r²SCAN gives orthorhombic Fe$_2$CoSn$_3$ (Cmmm) an imaginary part of the interband dielectric function at 3 eV of 10 and an imaginary part of the interband dielectric function at 5 eV of 13.
r²SCAN predicts that MgIn2IrO6 (R3) has a n(In 5s) per atom summed over filled states of 0.6, a centroid of the occupied In 5s PDOS (E$_{VBM}$ = 0) of -6.16 eV, a n(In 5p) per atom summed over filled states of 0.7, a centroid of the occupied In 5p PDOS (E$_{VBM}$ = 0) of -4.87 eV, a n(Ir 5d) per atom summed over filled states of 6.7 and a centroid of the occupied Ir 5d PDOS (E$_{VBM}$ = 0) of -3.28 eV.
r²SCAN gives TiAs2O7 (C2/c) an electron mass 10° off the c-axis of 1.0 m0, an electron mass in a direction 10° away from the perpendicular to the b–c plane of 2.2 m0 and an electron effective mass along b of 2.7 m0.
r²SCAN gives monoclinic La$_4$Cu$_2$N (C2/m) (remark: metallic, and in good metals electrons carry most of the heat) a Pugh's ductility index (B/G) of 2.78, a longitudinal elastic wave velocity (v$_l$) of 3.43 km s⁻¹, a speed of sound (transverse waves) of 1.69 km s⁻¹, an average acoustic velocity of 1.90 km s⁻¹, a Debye temperature θ$_D$ of 193 K and a minimum lattice thermal conductivity of 0.44 W m⁻¹ K⁻¹.
r²SCAN predicts that hexagonal HfTiPd$_4$Al$_2$ (P-6m2) has a computed electronic band gap E$_g$ with SOC included of 0.00 eV.
r²SCAN predicts that tetragonal Ba$_2$AgIn$_7$ (P-4m2) has an average volume per atom of 29 Å³/atom.
r2SCAN shifted to the HSE06 gap predicts that orthorhombic Ra$_3$Am$_2$O$_5$Te (Pmmm) has a computed absorption onset energy minus bandgap of 0.68 eV, a direct absorption edge (α = 10 μm⁻¹) of 4.57 eV, a 589 nm absorption coefficient due to k-conserving transitions of 0.00 per μm and an ideal solar cell efficiency for a 0.5 μm thick absorber with direct absorption only of 4.4 %.
r²SCAN gives monoclinic chromium tetraphosphide (CrP$_4$) (C2/c) a net magnetization of 0.0 μ_B/atom.